First-principles data

crystal	symmetry	functional	remark	CBM effective mass [mₑ]
NaRhS₂	P3̄m1	TASK	doubtful	0.49
Ba2CaSiO5	P-42m	DFT (PBEsol)	-	0.41
Mg₄ZnS₅	I4/m	DFT (PBEsol)	-	0.39
KLi₂Bi	Pmmn	WC	doubtful: the gap is so narrow that the bands may be inverted	0.09
AlAsO₄	F4̄3m	DFT (r2SCAN)	-	0.52
KLuPo₂	P6₃/mmc	SG4	-	0.42
LuGaB2O6	R-3	DFT (r2SCAN)	-	0.58
Li₂PbS₃	Imm2	DFT (PBEsol)	doubtful	0.39
Cs₂ZrBr₅I	I4mm	DFT (PBEsol)	doubtful	1.35
MgBeHg₂Te₄	I4̄2m	DFT-LDA	-	0.05
Cd₆TeS₅	Cm	DFT-LDA	-	0.09
SrInGaSnO6	R3	hybrid DFT (HSE06)	-	0.25
KCu₃O₂	P3̄m1	DFT (r2SCAN)	-	1.15
ScAsS₂	P1	DFT (r2SCAN)	doubtful	0.84
Au₃NbSe₄	P4̄3m	DFT (r2SCAN)	-	0.22
BaCl4	P-1	DFT (PBEsol)	doubtful	1.27
CsCaSb	P4/nmm	TASK	-	0.77
Ba₂AgSb	R3m	DFT-LDA	-	0.32
WTeCl4	P-1	rev-vdW-DF2	doubtful	2.23
SrBiF5	C2/c	DFT (r2SCAN)	-	1.35
Te₅Se₃O₁₆	Pm	rVV10	-	1.01
AgCuF₆	P312	DFT (r2SCAN)	-	1.62
Al₂BiSbO₈	Cmmm	DFT (r2SCAN)	-	0.25
Ba₄SrAu₂O₈	I4/mmm	r2SCAN+D4	-	0.63